Simulation summary

At the GW (G₀W₀@r2SCAN) level, barium aluminum tantalate (Fm-3m) shows a theoretical energy gap of 5.72 eV.
At the r²SCAN level, C3N4Ti8 (C2/m) shows a Drude plasma frequency of 3.65 eV, a root mean square (RMS) electron velocity on the Fermi surface of 4.52 ×10⁵ m/s, an interconnect figure of merit ρλ of 17.8 ×10⁻¹⁶ Ω m², a lowest Drude plasma frequency of 3.49 eV, an ω_p,max of 3.79 eV and a product of resistivity and electron mean free path along the most favourable axis of 15.7 ×10⁻¹⁶ Ω m².
According to r²SCAN, Ir2La4Rh (C2/m) has an elastic constant C46 of -4.9 GPa.
At the r²SCAN level, Ge6NbTa2 (C222) shows an elastic constant C44 of 113 GPa, an elastic constant C55 of 112 GPa and an elastic constant C66 of 110 GPa.
At the r2SCAN+U level, NiO24P6Sb2Ti3 (R3) shows a conduction-band density-of-states effective mass of 20 m₀, a N_c at room temperature of 2.3e+21 cm^-3, a gap to the next-higher conduction band in the same spin channel of 0.00 eV, an opposite-spin CB edge relative to the overall CB minimum of 0.04 eV, a hole density-of-states effective mass of 13 m₀ and a valence band effective density of states N_v at room temperature of 1.1e+21 cm^-3.
According to r²SCAN, FeNiRh6 (P4/mmm) has a volume-normalised absorption cross-section of a small spherical particle in water over 400–700 nm of 7.9 μm²/μm³ and a volume-normalised absorption cross-section of a small spherical particle in water over 700–1350 nm of 2.1 μm²/μm³.
According to r²SCAN, Cu4Sr3Zn2 (C2/m) (remark: metallic, and in good metals electrons carry most of the heat) has a B/G of 2.50, a longitudinal wave velocity of 3.72 km s⁻¹, a shear-wave speed c_s of 1.90 km s⁻¹, a Debye velocity of 2.13 km s⁻¹, a T_Debye of 222 K and a minimal lattice thermal conductivity (k_min) of 0.52 W/mK.
At the r²SCAN level, HfNi3 (R-3m) (remark: metallic, and in good metals electrons carry most of the heat) shows a B/G of 2.18, a longitudinal wave velocity of 5.26 km s⁻¹, a shear-wave speed c_s of 2.80 km s⁻¹, a Debye velocity of 3.13 km s⁻¹, a T_Debye of 401 K and a minimal lattice thermal conductivity (k_min) of 1.1 W/mK.
According to r²SCAN, Mn2MoP (Cmcm) has a magnetization M of 0.00 μB/atom.
At the r²SCAN level, NaPu3S4 (Cmmm) shows an absolute value of the spin moment μ_S at the Pu site (SOC included) of 4.83 μB and a net μ_spin (SOC) of 16.38 μB per formula unit.
At the r²SCAN level, PtTiV2 (Ama2) shows a volume per atom of 14.4 Å³ per atom.
At the r²SCAN level, InPdTh (P-62m) shows a nearest-neighbour bond length d(Pd–In) of 2.81 Å and a nearest-neighbour bond length d(Th–Pd) of 3.11 Å.